* TlBi (#123): HSE06 hybrid DFT (remark: doubtful: it includes the strain energy of another functional's geometry) formation energy 0.02 eV/atom
* HfZrTa2Si2 (#8): rMS-RPBEl formation energy -0.62 eV/atom
* Sc4GeO8 (#12): SevenNet-l3i5 (machine-learned potential) formation energy -3.01 eV/atom
* NaRhF6 (#148): SCAN+rVV10 (remark: doubtful: it includes the strain energy of another functional's geometry) formation energy -2.03 eV/atom
* Na2BaSrAs2 (#115): PBEsol+D3 formation energy -0.84 eV/atom
* AgBa2TlI6 (#146): DFT-LDA (remark: doubtful: it includes the strain energy of another functional's geometry) formation energy -1.43 eV/atom
* GaAlP2 (#160): mBEEF formation energy -0.62 eV/atom
* VB2 (#166): r2SCAN meta-GGA formation energy -0.35 eV/atom [measured: VB2 (P6/mmm): formation enthalpy -203.76 kJ/mol, or -0.70394 eV/atom (298 K)]
* HfNi6Sb (#123): DFT-LDA formation energy -0.39 eV/atom
* AgBi3O6 (#10): DFT-LDA (remark: doubtful: it includes the strain energy of another functional's geometry) formation energy -1.23 eV/atom
* Nb2W3C2N3 (P3m1): r²SCAN+SOC formation energy -0.58 eV/atom
* Sc2S2O6ClF (#6): SevenNet-l3i5+D3(BJ) (machine-learned potential) formation energy -2.28 eV/atom
* Ag2ZnSiSeS3 (P1): HSE06 hybrid DFT formation energy -0.58 eV/atom
* A15 V3Pd: RPA@r²SCAN formation energy -0.17 eV/atom
* BiAsSeTe2 (#10): rVV10 formation energy -0.15 eV/atom
* In2AlBSb4 (Amm2): mBEEF formation energy 0.08 eV/atom
* In2AlBN4 (#38): PET-OMAD-S (machine-learned potential) formation energy -0.36 eV/atom
* SrMoO4 (#125): DFT (PBEsol) formation energy -2.57 eV/atom [measured: SrMoO4 (I41/a): formation enthalpy -370 kcal/mol (298 K)]
* Ca2AgAuO4 (#12): DFT (PBEsol) formation energy -1.64 eV/atom
* Sn5Ge2Si3 (#44): HSE06 hybrid DFT (remark: doubtful: it includes the strain energy of another functional's geometry) formation energy 0.13 eV/atom
* TaTi5C6 (P-3m1): DFT (PBEsol) formation energy -0.91 eV/atom
* SnPb2CGe2 (I-4m2): DFT-LDA formation energy 0.73 eV/atom
* Y2Cu3Zn (#8): HSE06 hybrid DFT (remark: doubtful: it includes the strain energy of another functional's geometry) formation energy -0.28 eV/atom
* CaInSnH (#156): HSE06 hybrid DFT formation energy -0.31 eV/atom